We ran r2SCAN on CuMnSb (F-43m, no. 216) and found that its mass density is 7.08 g/cm^3, its energy relative to competing phases is 28 meV per atom, its energy of cohesion is 3.35 eV/atom and its DOS(EF) is 0.09 per eV per atom.

We ran r2SCAN0 on Ba2SrCl6 (Immm) and found that its net magnetic moment μ is 0.00 Bohr magnetons per atom.